Calculated properties

Formula, Case, Method, Remark, Result
InGaZnO4 with an amorphous structure, "O atom (neighbours Ga at 1.78 Å (which has 4 O), In at 2.07 Å (6 O), In at 2.36 Å (6 O); 2.98 Å from the defect) at an O vacancy holding two H (charge 0; as two H on metals; the missing O was bonded to 2 In and 1 Zn; nearest metals In at 2.0 Å, In at 2.4 Å, Zn at 3.2 Å, Ga at 3.3 Å and Ga at 3.6 Å)", HSE06 on r²SCAN geometries, such values missed their lab check; a learned potential made the glass, ¹⁷O quadrupolar coupling constant C_Q 4.79 MHz; EFG tensor asymmetry 0.79
amorphous In-Ga-Zn oxide (In:Ga:Zn = 2:2:1), "O atom (bonded to 3 In and 1 Ga; 3.41 Å from the defect) at interstitial H (charge -1; as H on metal; nearest metals Ga at 1.5 Å, Ga at 2.5 Å, In at 2.6 Å, In at 3.0 Å and In at 3.1 Å)", r²SCAN, such values missed their lab check; a learned potential made the glass; usually not the lowest form at this charge; includes a lasting rearrangement of the glass, ¹⁷O quadrupolar coupling constant C_Q 2.77 MHz; EFG tensor asymmetry 0.60
amorphous InGaO_x (In/Ga = 3/1), "O atom (bonded to 3 In and 1 Ga; 2.80 Å from the defect) at an O vacancy holding one H (charge -1; as H on metal; the missing O was bonded to 1 In and 2 Ga; nearest metals Ga at 1.7 Å, Ga at 1.9 Å, In at 2.0 Å, In at 3.2 Å and Ga at 3.2 Å)", r²SCAN, "such values missed their lab check; a learned potential made the glass; it may ionize in a larger cell; metals trap two of the electrons, and in HSE06 such forms are almost never as stable as charge +1", ¹⁷O quadrupolar coupling constant C_Q -1.49 MHz; EFG tensor asymmetry 0.50
a-InGaZnO (In:Ga:Zn = 10:1:1), "O atom (bonded to 3 In and 1 Zn; 3.24 Å from the defect) at an O vacancy holding one H (charge -1; as H on metal; the missing O was bonded to 4 In; nearest metals In at 2.2 Å, In at 2.4 Å, In at 2.5 Å, In at 2.6 Å and In at 2.6 Å)", HSE06 on r²SCAN geometries, "such values missed their lab check; a learned potential made the glass; it may ionize in a larger cell; metals trap two of the electrons, and in HSE06 such forms are almost never as stable as charge +1; the sign means little, as η is near 1", ¹⁷O quadrupolar coupling constant C_Q 2.32 MHz
amorphous InZnO_x (In/Zn = 1/3), "O atom (bonded to 2 In and 2 Zn; 2.91 Å from the defect) at an O vacancy holding one H (charge +1; as H on metal; the missing O was bonded to 2 In and 2 Zn; nearest metals Zn at 1.8 Å, Zn at 2.3 Å, In at 2.5 Å, In at 2.6 Å and Zn at 2.8 Å)", r²SCAN, such values missed their lab check; a learned potential made the glass, ¹⁷O quadrupolar coupling constant C_Q -3.60 MHz; EFG tensor asymmetry 0.82
a-InGaZnO (In:Ga:Zn = 3:1:1), "O atom (bonded to 3 In and 1 Ga at 1.85 to 2.30 Å), defect-free, melt-quenched sample 2", LAK on r²SCAN geometries, such values missed their lab check; a learned potential made the glass, ¹⁷O quadrupolar coupling constant C_Q 3.01 MHz
amorphous GaZnO_x (Ga/Zn = 1/2), "O atom (bonded to 1 Ga and 2 Zn; to 1 Ga and 3 Zn without the defect; 2.85 Å from the defect) at an O vacancy (charge +2; the missing O was bonded to 1 Ga and 2 Zn; nearest metals Zn at 2.5 Å, Zn at 2.5 Å, Ga at 2.9 Å, Ga at 3.1 Å and Ga at 3.4 Å)", r²SCAN, such values missed their lab check; a learned potential made the glass; includes a lasting rearrangement of the glass, ¹⁷O quadrupolar coupling constant C_Q 6.02 MHz; EFG tensor asymmetry 0.33
amorphous InZnO_x (In/Zn = 1/2), "O atom (bonded to 3 In and 2 Zn; 3.43 Å from the defect) at an O vacancy holding two H (charge +2; as one H on metal and a hydroxyl; the missing O was bonded to 2 In and 2 Zn; nearest metals Zn at 2.0 Å, In at 2.1 Å, In at 2.6 Å, Zn at 3.0 Å and Zn at 3.0 Å)", r²SCAN, such values missed their lab check; a learned potential made the glass, ¹⁷O quadrupolar coupling constant C_Q -1.60 MHz; EFG tensor asymmetry 0.51
a-InGaZnO (In:Ga:Zn = 1:1:2), "O atom (bonded to 1 Ga and 2 Zn; 3.05 Å from the defect) at an O vacancy (charge 0; the missing O was bonded to 1 In, 1 Ga and 1 Zn; nearest metals Ga at 1.4 Å, In at 1.8 Å, Zn at 2.4 Å, Zn at 3.2 Å and Zn at 3.3 Å)", HSE06 on r²SCAN geometries, such values missed their lab check; a learned potential made the glass, ¹⁷O quadrupolar coupling constant C_Q 4.79 MHz